Calculated properties

At the PW91 level, the (110) surface of zinc-blende indium bismuthide (19.4 Å film) (remark: doubtful) shows an electronic DOS in a window of about ±0.2 eV centered on the Fermi energy of 0.053 states/eV per atom.

According to PW91, a (001) film of Ru2Al3 (about 7 Å thick) (remark: doubtful) has an electronic DOS in a window of about ±0.2 eV centered on the Fermi energy of 0.198 states/eV per atom.

At the WC level, the (11-20) surface of L1₁-ordered PtCu (8.2 Å film) shows an electronic DOS in a window of about ±0.2 eV centered on the Fermi energy of 0.863 states/eV per atom.

According to DFT-LDA, the (110) surface of B2 CoFe [Pm-3m] (9.9 Å film) has an electronic DOS in a window of about ±0.2 eV centered on the Fermi energy of 0.710 states/eV per atom, a spin polarization ratio near the Fermi energy of -58.30 % and a largest local magnetic moment (spin contribution) of 2.796 μ_B.

According to r²SCAN, the (001) surface of HfZrN2 [Pmmn, #59] (16.5 Å film) has an electronic DOS in a window of about ±0.2 eV centered on the Fermi energy of 0.327 states/eV per atom.

According to DFT-LDA, L11 CuNi (remark: doubtful) has an electronic DOS in a window of about ±0.2 eV centered on the Fermi energy of 0.806 states/eV per atom.

At the PBE+U level, the (11-20) surface of delafossite PtCoO2 (8.4 Å film) shows an electronic DOS in a window of about ±0.2 eV centered on the Fermi energy of 0.299 states/eV per atom.

According to r2SCAN+rVV10, the (11-20) surface of NiAgIn3 [P3m1, #156] (4.6 Å film) (remark: doubtful) has an electronic DOS in a window of about ±0.2 eV centered on the Fermi energy of 0.554 states/eV per atom.

At the PBE+D3(BJ) level, a sheet of CuZnAsBr [R3m, #160] (4 layers) shows an electronic DOS in a window of about ±0.2 eV centered on the Fermi energy of 0.250 states/eV per atom.

At the GGA-PBE level, the (100) surface of γ-TiCu [P4/nmm] (9.4 Å film) shows an electronic DOS in a window of about ±0.2 eV centered on the Fermi energy of 0.873 states/eV per atom.

According to GGA-PBEsol, PtCu3 [Pm-3m, #221] has an electronic DOS in a window of about ±0.2 eV centered on the Fermi energy of 0.458 states/eV per atom.

At the GGA-PBEsol level, bcc molybdenum shows an electronic DOS in a window of about ±0.2 eV centered on the Fermi energy of 0.624 states/eV per atom and an average Fermi velocity of 7.827 10⁵ m/s.

According to GGA-PBE, the (110) surface of bcc iron [Im-3m, #229] (9.8 Å film) has an electronic DOS in a window of about ±0.2 eV centered on the Fermi energy of 1.128 states/eV per atom, a spin polarization ratio near the Fermi energy of 22.66 % and a largest local magnetic moment (spin contribution) of 2.441 μ_B.

According to r2SCAN+rVV10, a (010) film of TiAl2 (about 12 Å thick) has an electronic DOS in a window of about ±0.2 eV centered on the Fermi energy of 0.443 states/eV per atom.

At the r2SCAN+SOC level, ThRu2B2 [Fddd, #70] shows an electronic DOS in a window of about ±0.2 eV centered on the Fermi energy of 0.286 states/eV per atom.

At the GGA-PBEsol level, ThCr2Si2-type BaRh2As2 [I4/mmm] shows an electronic DOS in a window of about ±0.2 eV centered on the Fermi energy of 0.664 states/eV per atom.

At the GGA-PBEsol level, the (10-10) surface of MnSb (manganese antimonide) [P6_3/mmc, #194] (3.4 Å film) shows an electronic DOS in a window of about ±0.2 eV centered on the Fermi energy of 0.443 states/eV per atom, a spin polarization ratio near the Fermi energy of -46.90 % and a largest local magnetic moment (spin contribution) of 3.356 μ_B.

According to GGA-PBE, a (100) film of W3Ge2Si4 (about 12 Å thick ({112} on the underlying tetragonal axes)) has an electronic DOS in a window of about ±0.2 eV centered on the Fermi energy of 0.402 states/eV per atom.

At the r²SCAN level, the (10-10) surface of TaNbC2 [R-3m, #166] (4.5 Å film) shows an electronic DOS in a window of about ±0.2 eV centered on the Fermi energy of 0.414 states/eV per atom.

According to GGA-PBE, the (11-20) surface of CSi3 [P3m1, #156] (10.1 Å film) has an electronic DOS in a window of about ±0.2 eV centered on the Fermi energy of 0.174 states/eV per atom.

According to optB86b-vdW, the (11-20) surface of CoCu [P-6m2, #187] (6.2 Å film) has an electronic DOS in a window of about ±0.2 eV centered on the Fermi energy of 1.147 states/eV per atom, a spin polarization ratio near the Fermi energy of -74.61 % and a largest local magnetic moment (spin contribution) of 1.822 μ_B.

According to GGA-PBE, a (0001) film of TaGe2 (tantalum digermanide) (about 9 Å thick, with Si for the outermost Ge) has an electronic DOS in a window of about ±0.2 eV centered on the Fermi energy of 0.646 states/eV per atom.

In the lab, Ru2FeSi (Fm-3m) shows an ordered moment of 3.7 μB (Heusler, L21/B2, for Fe, 4.2 K). According to GGA-PBE, Ru2FeSi [Fm-3m] has an electronic DOS in a window of about ±0.2 eV centered on the Fermi energy of 0.638 states/eV per atom, an average Fermi velocity of 3.369 10⁵ m/s, a spin polarization ratio near the Fermi energy of 58.63 % and a largest local magnetic moment (spin contribution) of 2.996 μ_B.

At the PBE+D3(BJ) level, the (001) surface of ZnSnSb2 [P-4m2] (14.1 Å film) (remark: doubtful) shows an electronic DOS in a window of about ±0.2 eV centered on the Fermi energy of 0.294 states/eV per atom.